Simulation summary

When CuBe2GaSe4 in I-4 (element: Be, site: Be2) is calculated with the Bethe-Salpeter equation for an X-ray absorption spectrum (on r2SCAN's bands) (remark: at one of Be's 2 sites), the Be K-edge XANES first-peak cross section (BSE) is 7.80 Mb.
We ran r2SCAN's bands fitted to HSE06's (with spin-orbit coupling) on WYB4 in Pbam and found that its electronic band gap used (HSE06 hybrid functional, spin-orbit effects included) is 0.44 eV.
We ran r2SCAN+rVV10 on Cd2Ge2As3P in C2 and found that its G is 33 GPa and its Young's modulus is 84 GPa.
We ran an optimally tuned hybrid on TiMgF6 in R-3 and found that its theoretical bandgap energy is 10.19 eV.
When GaZnLuO4 in R3m is calculated with G0W0 from r2SCAN (with r2SCAN's spin-orbit coupling added), the theoretical smallest direct gap from G0W0 with spin-orbit coupling is 4.50 eV and the theoretical G₀W₀+SOC gap difference Eg(direct) − Eg(fundamental) is 0.03 eV.
When ilmenite-type LiAsO3 in R-3 is calculated with Boltzmann equation in r2SCAN, the coherence fraction κC/(κP + κC) at room temperature from r2SCAN BTE calculations is 1.95 %, the ratio of largest to smallest principal lattice thermal conductivity at room temperature from the phonon Boltzmann equation at the r²SCAN level is 3.91, the lattice contribution to the thermal conductivity along the least conducting axis at room temperature, calculated by solving the BTE with the r²SCAN functional is 7.30 W m-1 K-1, the ⟨Γ/ω⟩ (phonon BTE, r2SCAN, 300 K) is 1.50 % and the mean phonon thermal conductivity at room temperature calculated with the r2SCAN functional is 21.47 W m-1 K-1.
When MgZnSe2 in Pmn21 is calculated with an independent-particle absorption spectrum (r2SCAN, shifted to HSE06's gap), the theoretical absorption onset relative to the band gap is 0.04 eV.
When tetragonal ZrO2 is calculated with an optimally tuned hybrid with spin-orbit coupling, the theoretical bandgap energy is 6.17 eV. Experiment gives it a band gap of 5.8 eV (tetragonal).